crystal	symmetry	system	theory	result	experimental value
GaN (gallium nitride)	Cmc2_1	O_N center, under +1.5% of biaxial strain in the (11-20) plane, 1 in 16	DFT-PBE	lattice constant a 3.213 Å; lattice constant b 5.656 Å; lattice constant c 5.320 Å; mean distance from the doped site to its 4 nearest neighbours 2.066 Å; change in volume per atom 0.686 %	-
ordered Mg0.5Zn0.5Se	P3m1	Ga_Mg center, 5.56% Ga	DFT-r2SCAN	lattice constant a 4.106 Å; lattice constant c 6.731 Å; mean distance from the doped site to its 4 nearest neighbours 2.539 Å; change in volume per atom 0.213 %	-
ZrPtSSe3	P3m1	-	rev-vdW-DF2	lattice constant a 3.705 Å; lattice constant c 11.26 Å	-
Cu2Se (copper(I) selenide)	Cmcm	As_Se center, 25% As	DFT-r2SCAN	lattice constant a 3.927 Å; lattice constant b 7.476 Å; lattice constant c 7.206 Å; mean distance from the doped site to its 5 nearest neighbours 2.354 Å; change in volume per atom -1.106 %	-
Ir1 Sn4	Ccce	-	DFT-PBE	lattice constant a 6.436 Å; lattice constant b 11.70 Å; lattice constant c 6.348 Å; density 9.269 g/cm³; mean distance to the nearest neighbour 2.782 Å; shortest distance between two atoms 2.782 Å	-
Cu2 O3 Sr1	Cmmm	N_O center (3-fold site), 5.56% N	DFT-PBEsol	lattice constant a 3.902 Å; lattice constant b 11.47 Å; lattice constant c 3.513 Å; mean distance from the doped site to its 3 nearest neighbours 1.880 Å; change in volume per atom 0.123 %	-
ordered Zn0.5Cd0.5O	-	(110) thin film, about 9 Å thick ({100} on the underlying cubic axes)	DFT-PBE	lattice constant a 4.586 Å; lattice constant b 4.604 Å; mean distance to the nearest neighbour 2.192 Å; height between the outermost atoms 7.056 Å	-
3C-aluminum nitride	-	-	DFT-PBEsol	lattice constant a 4.380 Å; density 3.240 g/cm³; mean distance to the nearest neighbour 1.897 Å; shortest distance between two atoms 1.897 Å	a = 4.38 Å (zincblende, metastable polytype); AlN (phase not stated): density = 3.26 g/cm³ (298 K, hexagonal)
ordered Ga0.75Al0.25Sb	P3m1	-	DFT-PBEsol	lattice constant a 4.316 Å; lattice constant c 14.21 Å; density 5.238 g/cm³; mean distance to the nearest neighbour 2.647 Å; shortest distance between two atoms 2.645 Å	-
Y2O3 (yttrium oxide)	Pccn	-	DFT-r2SCAN	lattice constant a 3.933 Å; lattice constant b 12.24 Å; lattice constant c 6.113 Å; density 5.095 g/cm³; mean distance to the nearest neighbour 2.207 Å; shortest distance between two atoms 2.197 Å	Y2O3 (Ia-3): density = 5.01 g/cm³ (298 K)
Al2 As1 N1	P3m1	-	DFT-r2SCAN	lattice constant a 3.529 Å; lattice constant c 5.902 Å; density 3.726 g/cm³; mean distance to the nearest neighbour 2.046 Å; mean distance from N to its 4 nearest neighbours 2.039 Å	-
HfO2	Pbca	Zr substituting for Hf, 6.25% Zr	DFT-r2SCAN	lattice constant a 5.165 Å; lattice constant b 5.295 Å; lattice constant c 10.15 Å; mean distance from the doped site to its 7 nearest neighbours 2.157 Å; change in volume per atom 0.143 %	-